DFT results

orthorhombic GeS, S-site Te, 1-in-16 replacement by MACE-MPA-0 (machine-learned potential) (remark: doubtful: it includes the strain energy of another functional's geometry) -> ΔE$_{sub}$ 0.63 eV
Co$_2$Ni$_2$Cu, (001) slab, ca. 12 Å thick, in the ordered crystal's own setting, outermost Co sites occupied by Pt by PW91 -> DOS near E$_F$ (about ±0.2 eV) 1.333 states/eV per atom, DOS spin polarization near E$_F$ -50.95 %, largest single-site spin moment (m$_{max}$) 1.694 Bohr magnetons
ZrGeO$_4$ (100) surface (I$\bar{4}$m2), 3.8-Å-thick slab by rigid-ion Morse (force field) -> surface energy γ 1.71 J/m2
AlInN2 (P-4m2) by revTPSS -> theoretical band gap E$_g$ 0.97 eV; vs observed: Al0.5In0.5N (alloy, wurtzite, P63mc): optical gap = 2.56 eV (film, sputtered on sapphire, degenerate n-type 10^20-10^21 cm-3, Burstein-Moss shifted)
MoPt, (100) slab, film thickness ca. 9 Å, {0001} surface in the underlying hexagonal setting, Ni substitution at the outermost Mo positions by DFT-PBEsol -> DOS near E$_F$ (about ±0.2 eV) 1.178 states/eV per atom, largest single-site spin moment (m$_{max}$) 0.001 Bohr magnetons
TiPtSe4 (P-3m1), neutral Ti vacancy, 24-atom cell by PBE+D3(BJ) -> average outward displacement of the defect's nearest neighbors -0.025 Å, maximum atomic displacement in the host lattice 0.079 Å
3R-MoSSe (R3m) by DFT (LDA) -> formation enthalpy -0.92 eV/atom
In2GaAlP4 (Cm), (010) surface, 4.0 Å film by DFT-PBEsol -> electron affinity χ 3.76 eV
RuFe$_2$Ni (P4/mmm) by DFT-PBE -> bulk modulus 149 GPa
In2H2ClF3 (Fmmm) by HSE06+D3(BJ) -> theoretical band gap E$_g$ 1.39 eV
PdNiGe$_2$ (100) surface (Pmn2$_1$), 3.5-Å-thick slab by DFT (LDA) (remark: doubtful: it includes the strain energy of another functional's geometry) -> surface energy γ 1.55 J/m2
Ga$_2$AlP$_2$As (11$\bar{2}$0) surface (P3m1), 5.9-Å-thick slab by PW91 -> valence band maximum below the vacuum level 5.27 eV
Pb$_4$SO$_3$ (Pm) by rVV10 -> crystallographic density D$_x$ 8.212 g/cm^3, average distance from each atom to its closest neighbor 2.329 Å, unit-cell parameter a 5.854 Å, unit-cell parameter b 5.317 Å, c lattice constant 5.913 Å, lattice parameter β (conventional cell) 93.09 °
chalcopyrite CuInSe2 (I-42d), (110) surface, 10.2 Å film by DFT-HSE06 -> theoretical minimum direct energy gap 1.471 eV; vs observed: bulk CuInSe2 (chalcopyrite, I-42d): band gap = 1.04 eV
InN, neutral interstitial N, 36-site supercell by DFT (LDA) (remark: doubtful: the moment doesn't fit the electron count, so bands are partly filled on this k-mesh) -> net spin magnetisation per cell 1.542 Bohr magnetons, largest single-site spin moment (m$_{max}$) 0.653 Bohr magnetons
L21 MnNi$_2$In, neutral Ni-on-Mn antisite defect, 32-site supercell by DFT-r2SCAN -> DOS near E$_F$ (about ±0.4 eV) 0.601 states/eV per atom, DOS spin polarization near E$_F$ -42.56 %, net spin magnetisation per cell 35.77 Bohr magnetons, largest single-site spin moment (m$_{max}$) 3.944 Bohr magnetons
AuFeTe$_2$ (P$\bar{3}$m1) by DFT-PBEsol (remark: doubtful) -> unit-cell parameter a 4.154 Å, c lattice constant 5.475 Å, crystallographic density D$_x$ 10.31 g/cm^3, average distance from each atom to its closest neighbor 2.659 Å, minimum nearest-neighbour distance 2.633 Å
InBi (P4/nmm), (100) surface, 7.4 Å film by DFT-PBE -> surface energy γ 0.37 J/m2
Ge$_3$Si$_2$C (P3m1), neutral vacancy on the C sublattice, 24-atom supercell, elemental reference states by DFT (LDA) -> E$_f$ -1.90 eV
ordered Ga$_{0.25}$Al$_{0.75}$P (Cc) by PET-OMat-S (machine-learned potential) -> formation enthalpy -0.58 eV/atom
CaCd$_3$C$_4$O$_{12}$ (P$\bar{1}$) by MACE-MPA-0 (machine-learned potential) (remark: doubtful: the cell and its end members may not have kept one structure) -> enthalpy of mixing ΔH$_{mix}$ from the Pnma end members CaCO$_3$ and CdCO$_3$ 1.851 meV/atom
TiVO$_4$ (100) surface (Cmmm), 12.8-Å-thick slab by DFT (LDA) -> surface energy γ 0.67 J/m2
Y3ScIn4Al4N12 (P3m1) by PBE0+D3(BJ) -> theoretical band gap E$_g$ 3.39 eV
ordered Mg$_{0.6}$Zn$_{0.4}$O (R$\bar{3}$m), neutral Zn-on-Mg antisite defect (site 1 of 2), 40-site supercell by PBE+D3(BJ) -> theoretical maximum gap around the Fermi energy 2.153 eV, theoretical highest occupied to lowest unoccupied eigenvalue gap 2.153 eV